DFT results

At the HSE06 on r²SCAN geometries level, an O atom (bonded to 2 In and 1 Zn; 2.77 Å from the defect) at an O vacancy holding two H (charge 0; as two H on metals; the missing O was bonded to 2 In and 1 Ga; nearest metals Ga at 1.7 Å, In at 2.0 Å, In at 2.4 Å, Ga at 3.3 Å and Zn at 3.8 Å) in underdense amorphous InGaZnO4 of density 4.75 g/cm³ (remark: such values missed their lab check; a learned potential made the glass) shows a quadrupole coupling C_Q of ¹⁷O of 4.60 MHz.